Simulation summary

[ωB97X-D3(BJ)] gaseous VCl3(SH), name: trichloro(sulfanyl)vanadium: Hirshfeld spin population on the sulfanyl ligand = -0.03